{"compound": "Ni substituting for W at the (114)[1-10] symmetric tilt grain boundary in C11b WSi2", "system": "most stable site, one solute atom per 0.82 nm²", "method": "r2SCAN meta-GGA", "d_min(Ni-Si) at the Ni solute [angstrom]": 2.31, "d_min(Ni-W) at the Ni solute [angstrom]": 2.99, "net Bader charge of the Ni solute [e]": -0.43, "V_Vor(Ni solute) [Å³]": 13.1}